Calculations on rhombohedral Ga1 O3 Ru1 (space group R-3) (on the lattice of RuAlO3) with HSE06 yield a maximum site-projected spin moment of 0.878 μ_B.
Calculations on trigonal Cs1 F6 K1 Rh1 (space group P3m1) with OFR2 yield a maximum site-projected spin moment of 0.696 μ_B.